Calculated properties

InAu5Ge (P4/mmm); r2SCAN; computed band gap with spin-orbit coupling 0.00 eV
C16H15Br3S2 (P-1); r2SCAN+rVV10; distance to the next valence band 0.10 eV
C20H18N2O6 (P-1); r2SCAN+rVV10; bulk modulus 14 GPa
Mn5MgO9F (P1); r2SCAN+U; mean electron mass 2.30 electron masses
Pd4Sr3Ge2 (C2/m); r2SCAN; elastic constant (C46) -5.1 GPa
In2ErTlBr6 (R3); r2SCAN+rVV10; electron mass (in the ab plane) 1.8 m_e; electron mass (along c) 0.79 m_e
HoTlGeCl6 (P312); r2SCAN+rVV10; mean electron mass 1.60 electron masses
LiScTeS4 (Imma); r2SCAN shifted to the HSE06 gap; refractive index at 589 nm (along a) 3.78; refractive index at 589 nm (along b) 4.29; refractive index at 589 nm (along c) 4.03
InRhHf (P-62m); r2SCAN; electrons per atom (filled shells, Hf 5d) 2.9; band centre from the Fermi level (filled shells, Hf 5d) -2.39 eV; electrons per atom (filled shells, Rh 4d) 8.3; band centre from the Fermi level (filled shells, Rh 4d) -2.72 eV; electrons per atom (filled shells, In 5s) 1.0; band centre from the Fermi level (filled shells, In 5s) -6.43 eV
CuScB (Cmcm); r2SCAN; resistivity times mean free path along worst axis 54.7 ×10⁻¹⁶ Ω m²
Pt3PdSr2Si4 (P-4m2); r2SCAN; colour CIELAB (L*) 83; colour CIELAB (a*) -5; colour CIELAB (b*) 17; colour CIELAB (C*) 18
C10H10Br2Cl4N2O2U (C2/m); r2SCAN+rVV10 shifted to the HSE06 gap; onset of direct absorption at 1 per μm 4.61 eV; computed onset above band gap 0.33 eV; onset of direct absorption at 10 per μm 4.66 eV; direct absorption at 589 nm 0.00 per μm; efficiency of an ideal solar cell 0.5 μm thick by direct absorption 0.0 %
C28H34CdN6O10 (P-1); r2SCAN+rVV10; distance to the next valence band 0.02 eV
W2SrBaO8 (I-4m2); r2SCAN; bulk over shear modulus 3.47; longitudinal sound speed 3.92 km/s; transverse sound speed 1.79 km/s; mean sound speed 2.02 km/s; Debye temperature 229 K; minimum lattice thermal conductivity 0.60 W/(m K)
RbKCuF6 (P312); HSE06; computed band gap 2.06 eV
Sc3SeBr7 (P3m1); r2SCAN+SOC; valence spin splitting 30 meV; valence spin splitting coefficient α 0.28 eV Å; conduction spin splitting 0.00 meV